{"compound": "amorphous silicon zinc oxide (Zn/(Si+Zn) = 0.4)", "method": "r²SCAN+rVV10", "remark": "a learned potential made the glass", "κ_min (Cahill-Pohl, 300 K) [W m-1 K-1]": 0.95, "Cahill-Pohl minimum thermal conductivity at high temperature [W m-1 K-1]": 1.1, "speed of sound (longitudinal) [km/s]": 5.07, "transverse elastic wave velocity [km/s]": 2.88}
{"compound": "amorphous aluminum hafnium zirconium oxide (Hf/(Al+Hf+Zr) = 0.37, Zr/(Al+Hf+Zr) = 0.24)", "method": "r²SCAN+rVV10", "remark": "a learned potential made the glass; this method failed its lab check; its conductivities tend to be low", "Allen–Feldman thermal conductivity κ_AF at T = 600 K [W m-1 K-1]": 1.12}